Simulation summary

Compound  Symmetry  System  Theory  Remark  Ionization potential [eV]
Eu2PBr(11-20)  #166  8.4-Å-thick slab  DFT-HSE06  -  3.33
Ca3W2N6  -  (101) slab, ~8 Å thick, indexed on the ordered crystal's axes, outermost N replaced by P  DFT-PBEsol  -  5.10
LiFeSn2O6(001)  #15  11.0-Å-thick slab  DFT-PBEsol  not the ground state  6.42
Cs4KH5(11-20)  #166  8.6-Å-thick slab  DFT-r2SCAN  -  3.17
GaAlAsSb  Pmc21  (010) surface, 21.6 Å film  DFT-r2SCAN  -  4.82
SnGeSeTe(010)  #160  10.4-Å-thick slab  HISS  -  4.82
Ba2CaIn2Sb4(010)  #12  5.1-Å-thick slab  DFT-HSE06  doubtful: this k-mesh is coarse for a metal  3.58
Sr2CaBN3(110)  #123  10.4-Å-thick slab  HISS  -  3.15
GaAlS2Se(010)  #8  5.6-Å-thick slab  HISS  doubtful: the cells may differ in a second way, such as a distortion that only some of them made, so their differences needn't come from the stated change  7.43
Mg2SeTe  P4/mmm  (110) surface, 14.3 Å film  DFT (LDA)  -  5.34
CuAlTe2  -  ultrathin sheet  DFT (LDA)  -  4.69
In2Ti2O7(110)  #12  5.2-Å-thick slab  MS-B86bl  -  7.00
Tl5BiSe4(110)  #12  8.3-Å-thick slab  DFT-HSE06  -  5.00
AgGaS2  Pmn21  (100) surface, 7.8 Å film  vdW-DF3-opt1  -  5.89
Sc5Ga2N7(001)  #12  13.7-Å-thick slab  DFT (LDA)  -  4.04
Lu2S2Te  Immm  (010) surface, 7.8 Å film  DFT-PBEsol  -  5.39